Simulation summary

* WMo5Ir4Pt2 [Pmm2], neutral Mo vacancy (site 1 of 5), 48-atom cell, from the pure elements: DFT-r2SCAN formation energy 2.57 eV
* TaVWSi6 [Fmm2], (110) surface, 7.9 Å film: r2SCAN+SOC (remark: doubtful: it includes the strain energy of another functional's geometry) surface formation energy 2.40 J m⁻²